Simulation summary

formula & space group & functional & remark & mean electron effective mass [electron masses] \\
\hline
tetragonal KLiMgTe$_{2}$ & I-4m2 & r2SCAN meta-GGA & - & 0.24 \\
trigonal GaSbTeO$_{6}$ & P312 & DFT-LDA & doubtful: it relaxed to a cell whose proportions differ from the given one's by over 8% & 0.27 \\